We ran PBEsol on Sc6AlN7 (Immm) (+0.8% biaxial strain in the (001) plane) and found that its lowest zone-centre optic mode frequency (negative when imaginary) is -57.92 cm-1.
We ran PET-OMAD-S (machine-learned potential) on HgPb4TeSe4 (I4/m, #87) and found that its lowest zone-centre optic mode frequency (negative when imaginary) is 19.72 cm-1.
When InAuCu2Sn8 (I4/mmm) is calculated with PBEsol, the lowest zone-centre optic mode frequency (negative when imaginary) is 34.74 cm-1.
When InYS2 (R-3m, #166) is calculated with r²SCAN, the lowest zone-centre optic mode frequency (negative when imaginary) is 40.39 cm-1.
We ran SevenNet-0 (machine-learned potential) on Fe6ZnGe (P4/mmm) (-1.6% biaxial strain in the (001) plane) and found that its lowest zone-centre optic mode frequency (negative when imaginary) is 75.97 cm-1.
When alpha-quartz germanium(IV) oxide (P3121, #152) is calculated with PET-MAD-S 1.6 (machine-learned potential), the lowest zone-centre optic mode frequency (negative when imaginary) is 117.9 cm-1.
We ran r²SCAN on LaTaO4 (Cmc21) (+1.5% biaxial strain in the (100) plane) and found that its lowest zone-centre optic mode frequency (negative when imaginary) is 65.18 cm-1.
We ran PET-OMat-S (machine-learned potential) on Ga2ZrLuLa (I-4m2, #119) (P = 8 GPa) and found that its lowest zone-centre optic mode frequency (negative when imaginary) is 70.67 cm-1.
When Cu4AuZr (F-43m, #216) ((111) plane strained biaxially by -1.6%) is calculated with EAM (force field), the lowest zone-centre optic mode frequency (negative when imaginary) is 75.39 cm-1.
We ran HISS+SOC on Ru2HfB2 (I4/mmm, #139) (P = 12 GPa) and found that its lowest zone-centre optic mode frequency (negative when imaginary) is 104.2 cm-1.
When TaNb2P3 (Imm2) is calculated with SevenNet-l3i5+D3(BJ) (machine-learned potential), the lowest zone-centre optic mode frequency (negative when imaginary) is 62.00 cm-1.
When AlPO4 (P21) is calculated with MACE-MPA-0 (machine-learned potential), the lowest zone-centre optic mode frequency (negative when imaginary) is 43.65 cm-1.
We ran HSE06 on InZnTiZr (P4mm, #99) and found that its lowest zone-centre optic mode frequency (negative when imaginary) is 108.0 cm-1.
When Zn4As2IBr (I-4, #82) ((100) plane strained biaxially by +0.8%) is calculated with r²SCAN, the lowest zone-centre optic mode frequency (negative when imaginary) is 28.88 cm-1, the orientationally averaged electronic relative permittivity εr,∞ is 6.650 and the isotropically averaged refractive index n(λ → ∞) is 2.579.
When D019 Co3W (+3% (10-10) biaxial strain, out-of-plane dimension fixed) is calculated with EAM (force field), the lowest zone-centre optic mode frequency (negative when imaginary) is 66.68 cm-1.
We ran optPBE-vdW on Sr2CN2F2 (P-3m1, #164) (+1% uniaxial deformation along [1-100]) and found that its lowest zone-centre optic mode frequency (negative when imaginary) is 66.87 cm-1.
We ran MACE-MPA-0 (machine-learned potential) on MnRhCaSi2 (I-4m2, #119) and found that its lowest zone-centre optic mode frequency (negative when imaginary) is 143.3 cm-1.
When PtCoY2B (P4/mmm, #123) ((110) plane strained biaxially by -1.5%) is calculated with PBEsol, the lowest zone-centre optic mode frequency (negative when imaginary) is -47.59 cm-1.
When AuCsH2 (R-3m, #166) is calculated with PET-MAD-S 1.6 (machine-learned potential) (remark: doubtful: it relaxed to a cell whose proportions differ from the given one's by over 8%), the lowest zone-centre optic mode frequency (negative when imaginary) is 45.14 cm-1.
We ran r²SCAN on Cd5S2Se3 (I-4m2, #119) and found that its lowest zone-centre optic mode frequency (negative when imaginary) is 35.17 cm-1, its directionally averaged lattice thermal conductivity κL at room temperature is 7.510 W/m·K, its 300 K lattice thermal conductivity (LTC) transverse to the c axis is 7.958 W/m·K and its direction-averaged lattice contribution to the thermal conductivity at room temperature with every element isotopically pure is 7.717 W/m·K.
When Sr2CdO3 (I4/mmm) is calculated with r²SCAN, the lowest zone-centre optic mode frequency (negative when imaginary) is 52.25 cm-1.
When Cd2ZnC3N6 (C2/m, #12) ((010) plane strained biaxially by -1%) is calculated with r²SCAN, the lowest zone-centre optic mode frequency (negative when imaginary) is 84.98 cm-1, the orientationally averaged electronic relative permittivity εr,∞ is 4.273 and the isotropically averaged refractive index n(λ → ∞) is 2.067.
We ran r²SCAN on HgCdMg2S2Se2 (Pmm2, #25) ((010) plane strained biaxially by -1.5%) and found that its lowest zone-centre optic mode frequency (negative when imaginary) is 30.92 cm-1, its orientationally averaged electronic relative permittivity εr,∞ is 5.469 and its isotropically averaged refractive index n(λ → ∞) is 2.339.
When Ag2Si (P4/nmm, #129) is calculated with vdW-DF3-opt1, the lowest zone-centre optic mode frequency (negative when imaginary) is 23.03 cm-1.